[DFT-r2SCAN] Ca2Ni3RhSb4 in P-4m2: hyperbolic bandwidth = 0.00 eV, average interband ε₂ between 800 and 2500 nm = 32
[DFT-r2SCAN] La2MgZnS5 in Cmc21: mh* along b = 0.62 m0, hole mass parallel to the c-axis = 1.2 m0, hole eff. mass (a direction) = 1.5 m0
[DFT-r2SCAN] Ca3CuZn3 in C2/m: avg. Bader vol. (Ca) = 16.1 Å^3, avg. Bader vol. (Cu) = 22.7 Å^3, avg. Bader vol. (Zn) = 30.5 Å^3
[r²SCAN+rVV10] Ra2SiSe2S2 in No. 11: number of electrons in occupied 3p states per Si atom = 2.3, number of electrons in occupied 4p states per Se atom = 5.0, VBM-referenced center of mass of the occupied Se 4p partial DOS = -1.33 eV, number of electrons in occupied 3p states per S atom = 5.0, VBM-referenced center of mass of the occupied S 3p partial DOS = -1.75 eV
[DFT-r2SCAN] MgZrRhPt in F-43m: average volume per atom = 16.7 Å³/atom
[DFT-r2SCAN] Na3Ba(NO3)4 in No. 155: ΔEf = -1.06 eV/atom
[DFT-r2SCAN] quaternary Heusler TiFeCoSn: bulk modulus K = 152 GPa
[r²SCAN+U shifted to the HSE06 gap] MgMnO2 in Fd-3m: long-wavelength index of refraction = 1.88, high-frequency dielectric constant ε∞ = 3.55, refractive index at 589 nm = 1.92, Abbe coefficient = 38, direct-transition absorption onset at α = 1 × 10⁴ cm⁻¹ = 4.49 eV, theoretical excess of the optical onset over the energy gap = 0.92 eV